First-principles data

## tetragonal FePtSi2 (space group P4/mmm)
r²SCAN results
volume: 12.6 Å³ per atom